Simulation summary

At the r2SCAN+rVV10 level, an Al atom (in C4H10Al; bonded to 2 C, and to 2 O of the surface) of reacted AlEt3 (split into C4H10Al (on O) and C2H5 (on Ga)) on amorphous InGaZnO₄ bearing 6.9 OH groups per square nanometer (adsorption density 0.86 nm⁻²) (remark: one small patch, and a learned potential made the glass; the surface is metastable, as it has a lower form; other products may be lower) shows a shortest bond length Al-C of 1.97 Å, a longest bond length Al-C of 2.01 Å, a shortest bond length Al-O (to the surface) of 1.81 Å, a longest bond length Al-O (to the surface) of 1.83 Å and a height above the adsorbate-free surface's top heavy atom of -0.4 Å. According to r2SCAN+rVV10, an Al atom (bonded to 3 C, and to O of the surface) of intact adsorbed AlEt3 on (101)-oriented α-cristobalite SiO₂ with surface concentrations of 2.4 × 10¹⁴ OSi(CH3)3/cm² and 2.4 × 10¹⁴ OH/cm² (adsorption density 0.61 nm⁻²) (remark: one of several forms of this termination) has a shortest bond length Al-C of 1.97 Å, a longest bond length Al-C of 1.98 Å, a bond length Al-O (to the surface) of 2.00 Å and a height above the adsorbate-free surface's top heavy atom of -1.5 Å.